Calculated properties

tetragonal lanthanum cobalt palladium silicide (LaCoPdSi2) (I-4m2) by r²SCAN -> number of 4d electrons per palladium atom in filled states 9.2, occupied Pd 4d band centre relative to EF -4.08 eV, number of 3p electrons per silicon atom in filled states 3.0, occupied Si 3p band centre relative to EF -3.26 eV
tetragonal intermetallic TiV4Mo3 (P4/mmm) by r²SCAN -> L* 81, a* -1, b* 2, C*ab 3